Computed values

## TlHgO2 (C2)
r2SCAN results
density: 10.81 g/cm³
energy above competing phases: 133 meV/atom
states at Fermi level: 0.34 per eV per atom